Simulation summary

r2SCAN+U predicts that Ca3Cu2O5 in Immm (remark: with a line 85% as strong at 641 cm⁻¹) has a strongest IR peak wavenumber of 519 cm⁻¹.